Computed values

Crystal & Case & Theory & Remark & Initial-state Zn 1s core-level shift (CLS) from the mean Zn binding energy in the defect-free film [eV] & Defect-induced initial-state shift in the Zn 1s binding energy of the same atom [eV] \\
\hline
amorphous ternary oxide containing indium and zinc in a mole ratio of 1 to 2 & Zn atom (bonded to 4 O; 3.32 Å from the defect) at interstitial H (charge -1; as H on metal; nearest metals In at 1.9 Å, In at 2.0 Å, Zn at 2.8 Å, In at 2.9 Å and Zn at 3.1 Å) & r2SCAN & not checked against measurements; a learned potential made the glass; usually not the lowest form at this charge; without the cell's charged background, about 0.2 eV higher per unit of positive charge; with the core hole its sign may differ & -0.34 & -0.41 \\
amorphous ternary oxide containing indium and zinc in a mole ratio of 1 to 3 & Zn atom (with a share of the trapped electrons; neighbours O at 1.96, 2.06 and 2.08 Å; nearest metal Zn at 2.62 Å; 1.84 Å from the defect) at an O vacancy holding one H (charge -1; as H on metal; the missing O was bonded to 1 In and 3 Zn; nearest metals In at 1.5 Å, Zn at 1.8 Å, Zn at 1.9 Å, Zn at 2.2 Å and In at 3.3 Å) & r2SCAN & not checked against measurements; a learned potential made the glass; it may ionize in a larger cell; metals trap two of the electrons, and in HSE06 such forms are almost never as stable as charge +1; without the cell's charged background, about 0.2 eV higher per unit of positive charge; with the core hole its sign may differ & 0.83 & 0.75 \\
amorphous Ga-Zn oxide (Ga:Zn = 1:2) & Zn atom (bonded to 4 O; 3.13 Å from the defect) at an O vacancy holding one H (charge -1; as H on metal; the missing O was bonded to 1 Ga and 3 Zn; nearest metals Ga at 1.8 Å, Zn at 2.1 Å, Zn at 2.2 Å, Zn at 2.8 Å and Zn at 3.2 Å) & r2SCAN & not checked against measurements; a learned potential made the glass; metals trap two of the electrons, and in HSE06 such forms are almost never as stable as charge +1; without the cell's charged background, about 0.2 eV higher per unit of positive charge; with the core hole its sign may differ & 0.41 & 0.32 \\
amorphous Ga-Zn oxide (Ga:Zn = 1:1) & Zn atom (bonded to 4 O; 2.53 Å from the defect) at an O vacancy holding one H (charge -1; as H on metal; the missing O was bonded to 2 Ga and 1 Zn; nearest metals Ga at 1.8 Å, Ga at 1.8 Å, Zn at 2.4 Å, Zn at 3.0 Å and Zn at 3.3 Å) & r2SCAN & not checked against measurements; a learned potential made the glass; metals trap two of the electrons; without the cell's charged background, about 0.2 eV higher per unit of positive charge; with the core hole its sign may differ & -0.18 & -0.08 \\
amorphous In-Ga-Zn-O (In:Ga:Zn = 2:1:3) & Zn atom (bonded to 4 O; 3.93 Å from the defect) at an O vacancy holding two H (charge +2; as one H on metal and a hydroxyl; the missing O was bonded to 4 In; nearest metals In at 2.2 Å, In at 2.2 Å, In at 2.5 Å, Zn at 3.0 Å and In at 3.1 Å) & r2SCAN & not checked against measurements; a learned potential made the glass; includes a lasting rearrangement of the glass; without the cell's charged background, about 0.2 eV higher per unit of positive charge; with the core hole its sign may differ & -0.37 & 0.21 \\
amorphous Ga-Zn oxide (Ga:Zn = 2:1) & Zn atom (bonded to 4 O; 2.47 Å from the defect) at interstitial H (charge +1; as a hydroxyl; nearest metals Ga at 2.4 Å, Ga at 2.5 Å, Zn at 2.5 Å, Ga at 2.6 Å and Ga at 3.4 Å) & r2SCAN & not checked against measurements; a learned potential made the glass; includes a lasting rearrangement of the glass; without the cell's charged background, about 0.2 eV higher per unit of positive charge; with the core hole its sign may differ & 0.07 & -0.08 \\
amorphous ternary oxide containing indium and zinc in a mole ratio of 1 to 5 & Zn atom (bonded to 4 O; to 5 O without the defect; 2.50 Å from the defect) at an O vacancy (charge 0; the missing O was bonded to 4 Zn; nearest metals Zn at 1.6 Å, Zn at 1.7 Å, Zn at 1.8 Å, Zn at 2.5 Å and In at 3.0 Å) & r2SCAN & not checked against measurements; a learned potential made the glass; it may ionize in a larger cell; with the core hole its sign may differ & 0.37 & 0.36 \\
amorphous In-Ga-Zn oxide (In:Ga:Zn = 1:3:6) & Zn atom (bonded to 5 O; 3.51 Å from the defect) at an O vacancy (charge +2; the missing O was bonded to 1 Ga and 2 Zn; nearest metals Zn at 2.3 Å, Zn at 2.4 Å, Ga at 2.5 Å, Zn at 2.9 Å and Ga at 3.0 Å) & r2SCAN & not checked against measurements; a learned potential made the glass; without the cell's charged background, about 0.2 eV higher per unit of positive charge; with the core hole its sign may differ & 0.66 & 0.14 \\
amorphous ternary oxide containing indium and zinc in a mole ratio of 2 to 1 & Zn atom (bonded to 3 O; to 4 O without the defect; 2.40 Å from the defect) at an O vacancy with one H 2.8 Å away (charge -1; as H on metal; the missing O was bonded to 3 In; the metals nearest to the vacant site are In at 1.4 Å, Zn at 2.0 Å, Zn at 2.4 Å, In at 2.5 Å and Zn at 3.2 Å) & r2SCAN & not checked against measurements; a learned potential made the glass; the structure isn't a minimum in HSE06; it may ionize in a larger cell; metals trap two of the electrons, and in HSE06 such forms are almost never as stable as charge +1; without the cell's charged background, about 0.2 eV higher per unit of positive charge; with the core hole its sign may differ & 1.02 & 0.85 \\
amorphous In-Ga-Zn-O (In:Ga:Zn = 2:3:1) & Zn atom (bonded to 5 O; 3.94 Å from the defect) at an O vacancy holding one H (charge +1; as H on metal; the missing O was bonded to 1 In, 2 Ga and 1 Zn; nearest metals Ga at 2.0 Å, Zn at 2.1 Å, In at 2.3 Å, Ga at 2.4 Å and Ga at 3.4 Å) & r2SCAN & not checked against measurements; a learned potential made the glass; includes a lasting rearrangement of the glass; without the cell's charged background, about 0.2 eV higher per unit of positive charge; with the core hole its sign may differ & -0.41 & 0.12 \\
amorphous Ga-Zn oxide (Ga:Zn = 1:5) & Zn atom (bonded to 4 O; 3.09 Å from the defect) at interstitial H (charge +1; as a hydroxyl; nearest metals Zn at 2.4 Å, Ga at 2.5 Å, Zn at 2.6 Å, Ga at 2.6 Å and Zn at 2.8 Å) & r2SCAN & not checked against measurements; a learned potential made the glass; without the cell's charged background, about 0.2 eV higher per unit of positive charge; with the core hole its sign may differ & -0.07 & 0.17 \\
amorphous In-Ga-Zn oxide (In:Ga:Zn = 5:1:6) & Zn atom (bonded to 4 O; to 5 O without the defect; 3.58 Å from the defect) at interstitial H (charge -1; as a hydroxyl; nearest metals Zn at 2.3 Å, In at 2.5 Å, Ga at 2.8 Å, In at 3.0 Å and Zn at 3.2 Å) & r2SCAN & not checked against measurements; a learned potential made the glass; it may ionize in a larger cell; metals trap two of the electrons, and in HSE06 such forms are almost never as stable as charge +1; includes a lasting rearrangement of the glass; without the cell's charged background, about 0.2 eV higher per unit of positive charge; with the core hole its sign may differ & 0.56 & 0.26 \\
amorphous In-Ga-Zn-O (In:Ga:Zn = 1:3:2) & Zn atom (bonded to 4 O; 2.66 Å from the defect) at interstitial H (charge -1; as a hydroxyl; nearest metals Zn at 2.7 Å, Ga at 2.7 Å, Ga at 2.9 Å, In at 2.9 Å and Ga at 3.2 Å) & r2SCAN & not checked against measurements; a learned potential made the glass; metals trap two of the electrons, and in HSE06 such forms are almost never as stable as charge +1; without the cell's charged background, about 0.2 eV higher per unit of positive charge; with the core hole its sign may differ & 0.12 & 0.35 \\